First-principles data

We ran PBE on a sheet of SnPtSe3S and found that its mean distance to the nearest neighbour is 2.522 Å, its height between the outermost atoms is 3.073 Å, its lattice constant a is 7.518 Å, its lattice constant b is 12.99 Å, its mean distance from S to its 3 nearest neighbours is 2.486 Å and its mean distance from Se to its 3 nearest neighbours is 2.638 Å. We ran PBE on the (110) surface of TiIn (P4/mmm) (6.3 Å film) and found that its density of states within about 0.2 eV of the Fermi level is 1.437 states/eV per atom. We ran PBE on a (110)-oriented α-copper indium diselenide surface (8.2 Å film) (remark: doubtful: it includes the strain energy of another functional's geometry) and found that its surface energy is 0.40 J/m2. We ran PBEsol on a (11-20)-oriented MgZnO2 surface (R-3m) (4.5 Å film) and found that its ionization energy is 4.33 eV. When the (001) surface of B20 NiSi (P213) (4.5 Å film) is calculated with PBEsol, the mean distance to the nearest neighbour is 2.272 Å, the distance between the film's outermost nuclei is 2.826 Å and the shortest distance between two atoms is 2.254 Å. When Pd2Co3 (C2/m) is calculated with SevenNet-0 (machine-learned potential), the volume is 13.0 Å³/atom. When HgTe (F-43m) is measured, the ionisation energy is 5.5 eV (photoelectric threshold). We ran PBEsol on a (110)-oriented zinc-blende mercury telluride surface (11.6 Å film) and found that its ionization energy is 4.83 eV. When a 2D sheet of Ge2Sb4Se3Te5 (Cm) (2 layers) is calculated with r2SCAN+rVV10, the cleavage energy is 0.42 J/m2.